Calculated properties

HSE06, as a correction to r2SCAN+rVV10 run on (110)-oriented chalcopyrite BeSnAs2 surface finished: HSE06 ionization potential = 5.21 eV, HSE06 electron affinity of the most stable surface = 3.95 eV
HSE06, as a correction to r2SCAN+rVV10 run on (010)-oriented Mg2ZnTe3 surface in Cc, No. 9 finished: HSE06 ionization potential = 6.16 eV, electron affinity χ calculated with HSE06 = 3.23 eV
HSE06, as a correction to r2SCAN+rVV10 run on (0001)-oriented GeAs2Te4 surface in R-3m, No. 166 finished: HSE06 ionization potential = 4.44 eV, HSE06 electron affinity of the most stable surface = 4.09 eV
HSE06, as a correction to r2SCAN+rVV10 run on (100)-oriented Aurivillius-phase strontium bismuth tantalate surface in Cmc2_1, No. 36 finished: HSE06 ionization potential = 8.57 eV, electron affinity χ calculated with HSE06 = 4.82 eV [observed: SrBi2Ta2O9 (Cmc21): electron affinity = 3.4 eV (film, XPS)]